- CrTaS4 in P-6m2, at 2 GPa: rev-vdW-DF2 unit-cell edge length a 3.172 angstrom, lattice parameter c 11.73 angstrom, mass density 5.867 g/cc, ⟨dNN⟩ 2.381 angstrom, shortest Cr–neighbor distance in the first coordination shell 2.321 angstrom, distance from Cr to its farthest first-shell neighbor 2.321 angstrom
- Hf3ZrO8 in P-42m, -3% uniaxial strain along [001]: r2SCAN lattice parameter c 5.053 angstrom
- TiAs in P63/mmc, -1% uniaxial strain along [1-100]: PBE theoretical bandgap energy 0.00 eV
- cubic CsLiCrO4 in No. 216: PBEsol (remark: without LO-TO splitting) highest Γ-point phonon frequency 934 1/cm
- HfTi7Si8 in Pm, -0.8% uniaxial strain along [100]: r2SCAN distance from Si to its farthest first-shell neighbor 2.831 angstrom, mean ε_trans 0.182 %
- cubic MgZnGa4O8 in No. 216, -2.4% (110) biaxial strain: PBE E_strain 12.89 meV/atom, mean biaxial stress (tension positive) -7.801 GPa
- Ni3Si in Pm-3m, on the lattice of Ni3Ge: PW91 net magnetization 0.00 μB per atom
- Ga2AsSb in Cm, on the lattice of Al2AsSb: PBE density of states within about 0.2 eV of the Fermi energy 0.343 states/eV per atom